Simulation summary

compound & system & method & remark & energy of reactive adsorption from the gas phase, negative for exothermic adsorption [eV] \\
\hline
AlMe3 adsorbed on bare Ge(100), with buckled dimers (p(2×2)) & coverage 0.78 per nm², reacted: split into AlC2H6 (on Ge) and CH3 (on Ge), 1 Al-C bond opened & HSE06-D3//r²SCAN+rVV10 & the same calculation in r2SCAN+rVV10 missed its lab check; counts from the monomer, though the vapour can be largely dimers; other products may be lower & -2.08 \\
ClF$_3$ adsorbed on the clean, buckled-dimer Si(100)-p(2×2) surface & coverage 0.85 per nm², reacted: split into Cl (on Si) and 3 × F (on Si), 3 Cl-F bonds opened & rev-vdW-DF2//r²SCAN+rVV10 & the same calculation in r2SCAN+rVV10 missed its lab check & -13.99 \\
B$_2$H$_6$ on a (2×1)-O overlayer at threefold hollows on W(110), θ_O = 1/2 ML & coverage 0.88 per nm², reacted: 1 of its H on 2 W, 1 of its B on 3 W, 2 of its H on 1 W, 1 of its B on 1 W, rearranged, and in the adsorbate 1 B-H bond opened & r²SCAN+rVV10 & not checked against measurements; other products may be lower & -1.43 \\
SiH$_3$/(2×2)-O/Ir(111) with a quarter monolayer of fcc-site O & coverage 0.98 per nm², reacted: split into Si (on Ir and O), OH (with O from the surface, unbound) and 2 × H (on Ir), 3 Si-H bonds opened & vdW-DF2 & not checked against measurements; other products may be lower & -4.36 \\
NF$_3$ adsorbate on a clean bixbyite Y$_2$O$_3$(111) slab & coverage 0.52 per nm², reacted: split into NOF (with O from the surface, on Y) and 2 × F (on Y), 2 F-N bonds opened & HSE06-D3//r²SCAN+rVV10 & not checked against measurements; other products may be lower & -6.02 \\
(3-aminopropyl)triethoxysilane adsorbed on TiN(111), with a full layer of O in the places of the next N, and H on one O in three & coverage 0.62 per nm², reacted: SiC9H24NO3 (with H from the surface, unbound) & r²SCAN+rVV10 & not checked against measurements; an idealized termination; other products may be lower & -2.00 \\
HF/monoclinic HfO$_2$(001) adsorption system, bare surface & coverage 0.95 per nm², reacted: split into F (on Hf) and H (on O), 1 F-H bond opened & r²SCAN+rVV10 & not checked against measurements; the surface is metastable, as it has a lower form & -3.18 \\
MoO$_2$Cl$_2$ adsorbate on a clean bixbyite In$_2$O$_3$(111) slab & coverage 0.56 per nm², reacted: split into MoO2Cl (on In and O) and Cl (on In), 1 Mo-Cl bond opened & RPBE-D3//r²SCAN+rVV10 & not checked against measurements; other products may be lower & -2.70 \\